Simulation summary

| crystal | space group | functional | result |
|---|---|---|---|
| TiPt₅Zn₂ | I4/mmm | DFT (r2SCAN) | abs(C_Q) for Zn 6.24 MHz; highest zero-field quadrupole resonance frequency of the Zn nuclei 1.87 MHz |
| Ba₂NiCuZn₆ | Fm3̄m | DFT (r2SCAN) | mean Bader atomic volume of barium 27.1 Å^3; mean Bader atomic volume of nickel 16.3 Å^3; mean Bader atomic volume of copper 17.2 Å^3; mean Bader atomic volume of zinc 21.2 Å^3 |
| Y2Mn3Ge5 | Ibam | DFT (r2SCAN) | main component V_zz of the EFG tensor at Y 2.19 ×10²¹ V/m²; Y-site field-gradient asymmetry parameter 0.35 |
| Pt₅Cu₄Ga | P4/mmm | DFT (r2SCAN) | Pt-5d N(E_F) per eV per Pt atom 0.49; Cu-3d N(E_F) per eV per Cu atom 0.29; Ga-4s N(E_F) per eV per Ga atom 0.027; Ga-4p N(E_F) per eV per Ga atom 0.18 |
| K₂Cd₂OSe₂ | C2/m | hybrid DFT (HSE06) | theoretical minimum vertical gap between the valence and conduction bands 2.39 eV; theoretical band-gap energy (incl. SOC) 2.34 eV |
| La₃As₅O₁₂ | I4̄3m | r2SCAN shifted to the HSE06 gap | static refractive index n(0) 2.01; high-frequency dielectric constant 4.05; 589 nm refractive index 2.07; Abbe number V_d 23; direct absorption onset at α = 1 μm⁻¹ 4.31 eV; theoretical onset–gap separation (E_onset − E_gap) 0.22 eV |
| HfNiCuZn | F-43m | DFT (r2SCAN) | mean Bader charge on hafnium atoms 1.57 e; mean Bader charge on nickel atoms -0.87 e; mean Bader charge on copper atoms -0.64 e; mean Bader charge on zinc atoms -0.06 e |
| Hf₂RuGa₃ | P6₃/mmc | DFT (r2SCAN) | number of 4p electrons per gallium atom in filled states 2.3; DOS-weighted average of E − E_F over occupied Ga 4p states -4.09 eV |
| BaLa₂In₂O₇ | P4₂/mnm | r2SCAN shifted to the HSE06 gap | direct absorption onset at α = 1 μm⁻¹ 4.61 eV; theoretical onset–gap separation (E_onset − E_gap) 0.53 eV; direct absorption onset at α = 10 μm⁻¹ 5.18 eV; absorption coefficient at 589 nm from direct transitions 0.00 per μm; ideal solar conversion efficiency of a 0.5 micron thick PV cell without phonon-assisted absorption 0.0 % |
| C₁₀H₁₅NO₂S | P2₁ | r2SCAN+rVV10 | theoretical E_gap 4.98 eV |
| NbPt2 | I4/mmm | DFT (r2SCAN) | modulus of elasticity in shear 79.2 GPa; Young's modulus 215 GPa; transverse contraction ratio 0.36; calculated density 16.5 g/cm3; modulus of hydrostatic compression 254 GPa; Ranganathan–Ostoja-Starzewski anisotropy index 3.1 |
| Ba₆ZnRu₂O₁₂ | C2/m | DFT (r2SCAN) | hole effective mass along the b axis 3.2 m₀; hole band mass in a direction inclined at 6° to [100] 5.3 m₀; hole effective mass at 6° from the c* axis 19 m₀ |
| Na₃U₂VS₆ | C2/m | DFT (r2SCAN) | electron density-of-states effective mass 16 m₀; effective conduction band density of states (300 K) 1.6e+21 cm⁻³; energy difference from the first conduction band to the next with the same spin 0.00 eV; hole mass 7.4 m₀; hole density-of-states effective mass 6.4 m₀; 300 K effective density of valence-band states N_V 4e+20 cm⁻³ |
| Cs₂CaVCl₆ | Fm3̄m | r2SCAN+U+rVV10 | shortest V–Cl bond length 2.50 angstrom; shortest Ca–Cl bond length 2.69 angstrom; shortest Cs–Cl bond length 3.67 angstrom |
| Cs₃HfF₇ | Cm | DFT (r2SCAN) | electron band mass 0.51 m₀ |
| C₁₁H₁₇N₃O₄S | P1̄ | r2SCAN+rVV10 | formation enthalpy -0.25 eV per atom |
| NiAl₅ | I4/mcm | DFT (r2SCAN) | absorption cross section per unit volume of a small sphere in water from 400 to 700 nm 7.6 μm²/μm³; absorption cross section per unit volume of a small sphere in water from 700 to 1350 nm 3.1 μm²/μm³ |
| Sr₅Pd₂Ga | I4/mcm | DFT (r2SCAN) | interband ε_2 averaged over 800–2500 nm 29 |
| Mn₃Fe(PO₄)₆ | R3 | hybrid DFT (HSE06) | maximum absolute site-projected moment within Fe spheres 3.57 μB; maximum absolute site-projected moment within Mn spheres 2.63 μB; maximum absolute site-projected moment within O spheres 0.15 μB |
| C₃H₅ClN₂O | P2₁/c | r2SCAN+rVV10 | formation enthalpy -0.24 eV per atom |
| Y₂Ir₄Ge₃Si | P4̄m2 | DFT (r2SCAN) | formation enthalpy -0.90 eV per atom |
| Hf₄C₂S | R3̄m | DFT (r2SCAN) | formation enthalpy -1.14 eV per atom |
| K₂LiMnBr₅ | Cmc2₁ | r2SCAN+U+rVV10 | main component V_zz of the EFG tensor at Li 0.099 ×10²¹ V/m²; Li-site field-gradient asymmetry parameter 0.20; abs(C_Q) for Li 0.096 MHz; highest zero-field quadrupole resonance frequency of the Li nuclei 0.048 MHz; main component V_zz of the EFG tensor at Mn -0.80 ×10²¹ V/m²; Mn-site field-gradient asymmetry parameter 0.75 |
| AuAsSe | Pca2₁ | r2SCAN+rVV10 | mean Bader charge on gold atoms -0.08 e; mean Bader charge on arsenic atoms 0.34 e; mean Bader charge on selenium atoms -0.26 e |